trigonal Hf2ZrSeTe5 (#156)
functional: r²SCAN+D3(BJ)-ATM
density of electronic states g(E) within roughly 0.4 eV on either side of the Fermi level: 0.208 states/eV per atom

monoclinic gallium aluminum phosphide Ga7AlP8 (#6), neutral hydrogen interstitial, 32-atom cell
functional: PBEsol+D3(BJ)
remark: doubtful: the moment doesn't fit the electron count, so bands are partly filled on this k-mesh
net magnetic moment of the simulation cell (spin only): 0.853 μ_B
largest atomic spin magnetic moment: 0.095 μ_B

orthorhombic Ag3PSe4 (#31), tellurium-for-phosphorus substitution, 1 in 4
functional: optPBE-vdW
calculated largest spacing between adjacent energy levels near the Fermi level: 0.704 eV
calculated electronic gap between occupied and empty levels: 0.000 eV

Sr3GeO (Pnma), (100) surface, 3.5 Å film
functional: HISS+SOC
calculated energy band gap: 0.3 eV

trigonal radium cadmium phosphide RaCd2P2 (#164), germanium-for-phosphorus substitution, 1 in 12
functional: HSE06
remark: doubtful: the k-mesh, or the interpolation on it, may be too coarse
calculated largest spacing between adjacent energy levels near the Fermi level: 0.867 eV
net magnetic moment of the simulation cell (spin only): 0.000 μ_B
largest atomic spin magnetic moment: 0.000 μ_B

hexagonal titanium cobalt sulfide Ti6CoS2 (10-10) surface (#189), 5.8 Å film
functional: HSE06
calculated energy band gap: 0.0 eV

cubic Ta4Co7IrAl4 intermetallic (#227), far pair
functional: HSE06
remark: doubtful: it includes the strain energy of another functional's geometry
defect–defect interaction energy (negative if attractive): -0.050 eV

monoclinic Cu3O2F2 (010) surface (#14), 12.0 Å film
functional: MS-B86bl
remark: doubtful: it includes the strain energy of another functional's geometry
surface energy per unit area: 0.6 J/m^2

trigonal Pb2Sn4S3Se3 (#164), tellurium-for-selenium substitution (next to 6 Sn), 1 in 9
functional: HISS+SOC
calculated electronic gap between occupied and empty levels: 0.150 eV

trigonal palladium tin telluride Pd6SnTe2 (#157), bromine-for-tellurium substitution, 1 in 12
functional: PBEsol
cell length a: 7.412 angstrom
lattice parameter c: 3.256 angstrom
average bond length at the dopant site (11 nearest neighbors): 2.907 angstrom
atomic volume change ΔΩ/Ω_0: -0.153 %

orthorhombic Mn5FeCo6 intermetallic (#65), neutral manganese vacancy (site 1 of 3), 36-atom cell
functional: r²SCAN
density of electronic states g(E) within roughly 0.4 eV on either side of the Fermi level: 0.698 states/eV per atom
spin polarisation near the Fermi level: 27.68 %
net magnetic moment of the simulation cell (spin only): 81.53 μ_B
largest atomic spin magnetic moment: 3.292 μ_B

monoclinic tungsten titanium oxide WTi3O8 (#10), neutral antisite tungsten on the titanium sublattice (site 1 of 2), 24-atom cell, from the pure elements
functional: PET-MAD-S 1.6 (machine-learned potential)
remark: doubtful: the cells may differ in a second way, such as a distortion that only some of them made, so their differences needn't come from the stated change
formation enthalpy: 3.5 eV